Compound	Symmetry	System	Functional	Remark	Result
InSbSe4	C2/m	on the lattice of RhSbSe4	rVV10	-	density of states within about 0.2 eV of the Fermi level 0.631 states/eV per atom
TiWB2	Amm2	-	SCAN	-	density of states within about 0.2 eV of the Fermi level 0.192 states/eV per atom
rhombohedral In2Se3 (indium(III) selenide)	R-3m, No. 166	under 2 GPa pressure	SG4	doubtful	density of states within about 0.2 eV of the Fermi level 0.773 states/eV per atom
rhombohedral CoLaSSb	R-3m, No. 166	-	PBEsol	-	density of states within about 0.2 eV of the Fermi level 0.705 states/eV per atom
WV2Se4Te2	P3m1	spins ferromagnetic	r²SCAN+D3(BJ)	-	density of states within about 0.2 eV of the Fermi level 0.245 states/eV per atom; spin polarisation near the Fermi level 25.63 %; largest spin moment on one atom 1.149 μB
BaLaTi2S5	P4/mmm	-	PBEsol	-	density of states within about 0.2 eV of the Fermi level 0.386 states/eV per atom; shear modulus (Hill average) 41.36 GPa; Young's modulus (Hill average) 105.9 GPa; elastic constant C11 185.3 GPa; elastic constant C12 67.62 GPa; elastic constant C13 32.60 GPa
monoclinic Ca2N2Sn	C2/m, No. 12	cell parameters taken from Ca2FeN2	LDA	doubtful: the average over energy may be far from the value at the Fermi level itself, and can even change the other way	density of states within about 0.2 eV of the Fermi level 0.142 states/eV per atom
tetragonal Co2Si2Y	I4/mmm, No. 139	under 5 GPa pressure	r2SCAN	-	density of states within about 0.2 eV of the Fermi level 0.455 states/eV per atom
cubic NSc2Ti6	Fm-3m, No. 225	+1.5% [001] uniaxial strain	revTPSS	-	density of states within about 0.2 eV of the Fermi level 1.290 states/eV per atom
IrNi5	P-62m	+0.75% biaxial strain in the (0001) plane	rMS-RPBEl	-	density of states within about 0.2 eV of the Fermi level 1.301 states/eV per atom; spin polarisation near the Fermi level -57.50 %; largest spin moment on one atom 0.805 μB
orthorhombic FeIrSe3	Cmc21, No. 36	cell parameters taken from FeCoSe3	r2SCAN	-	density of states within about 0.2 eV of the Fermi level 0.318 states/eV per atom
tetragonal Ge2LaRu2Sr	P4mm, No. 99	under +2.25% shear between [100] and [001]	optB88-vdW	-	density of states within about 0.2 eV of the Fermi level 0.735 states/eV per atom
V2Pt6B	Fm-3m	-	PBEsol	-	density of states within about 0.2 eV of the Fermi level 0.949 states/eV per atom; spin polarisation near the Fermi level 96.11 %; largest spin moment on one atom 2.105 μB
cubic Ni2Sc	Fd-3m, No. 227	-2% [001] uniaxial strain	r²SCAN+rVV10	-	density of states within about 0.2 eV of the Fermi level 0.672 states/eV per atom; energy relative to the unstrained cell 2.341 meV/atom; uniaxial stress, positive in tension -2.740 GPa
hexagonal MoReTe4	P-6m2, No. 187	under 2 GPa pressure	LDA	-	density of states within about 0.2 eV of the Fermi level 0.561 states/eV per atom
tetragonal Ge4La4PbSn	P4/m, No. 83	-	WC	-	density of states within about 0.2 eV of the Fermi level 0.470 states/eV per atom
ZnAu	P4/mmm	on the lattice of TaAu	r²SCAN+rVV10	-	density of states within about 0.2 eV of the Fermi level 0.288 states/eV per atom; mean Fermi velocity 12.30 10⁵ m/s
L12 Pt3Ag	Pm-3m	+0.75% uniaxial strain along [111]	HSE06	doubtful	density of states within about 0.2 eV of the Fermi level 0.551 states/eV per atom
SrAg6As2	P4/mmm	at 3 GPa	PBEsol	-	density of states within about 0.2 eV of the Fermi level 0.341 states/eV per atom
BaTiAs2	P63/mmc	-	HSE06	-	density of states within about 0.2 eV of the Fermi level 0.139 states/eV per atom
tetragonal ordered Zn0.5Cd0.5Te0.5Se0.5	P4/mmm, No. 123	-	PBEsol	-	density of states within about 0.2 eV of the Fermi level 0.413 states/eV per atom; mean Fermi velocity 5.046 10⁵ m/s
tetragonal AsLaPdRhSb	P4/nmm, No. 129	-4.5% biaxial (001) strain at constant perpendicular cell length	PBEsol	doubtful	density of states within about 0.2 eV of the Fermi level 0.374 states/eV per atom
Hf5Cd4Al	P4/mmm	+1.5% biaxial strain in the (001) plane, other dimensions held	HSE06	-	density of states within about 0.2 eV of the Fermi level 0.733 states/eV per atom; energy relative to the unstrained cell 6.169 meV/atom; mean in-plane stress, positive in tension 2.934 GPa
hexagonal AsFe3	P63/mmc, No. 194	parallel spins	PBEsol	-	density of states within about 0.2 eV of the Fermi level 0.981 states/eV per atom; spin polarisation near the Fermi level -20.28 %; largest spin moment on one atom 2.016 μB
hexagonal AlC2V4Zn	P-6m2, No. 187	-	PBEsol	-	density of states within about 0.2 eV of the Fermi level 0.564 states/eV per atom
cubic PoSe3	Im-3m, No. 229	+2.25% (001) biaxial strain	r²SCAN+SOC	-	density of states within about 0.2 eV of the Fermi level 0.541 states/eV per atom; mean Fermi velocity 10.78 10⁵ m/s
monoclinic Ni6SnSr2	C2/m, No. 12	-	r²SCAN+SOC	-	density of states within about 0.2 eV of the Fermi level 0.856 states/eV per atom
cubic La3MgRu	Pm-3m, No. 221	-	r²SCAN-L	-	density of states within about 0.2 eV of the Fermi level 0.999 states/eV per atom
tetragonal O2PSrW	P4/mmm, No. 123	under 4 GPa pressure	mBEEF	-	density of states within about 0.2 eV of the Fermi level 0.245 states/eV per atom
tetragonal Al2Pd5U	I4/mmm, No. 139	+2.25% (110) biaxial strain	HSE06	-	density of states within about 0.2 eV of the Fermi level 0.227 states/eV per atom; spin polarisation near the Fermi level 4.58 %
cubic AgAlPtSc	F-43m, No. 216	cell parameters taken from ScPtCuAl	HSEsol+SOC	-	density of states within about 0.2 eV of the Fermi level 0.342 states/eV per atom; mean Fermi velocity 6.903 10⁵ m/s
monoclinic ordered GaInSe1.5Te1.5	P2/m, No. 10	-	vdW-DF3-opt1	doubtful: it relaxed to a cell whose proportions differ from the given one's by over 8%	density of states within about 0.2 eV of the Fermi level 0.324 states/eV per atom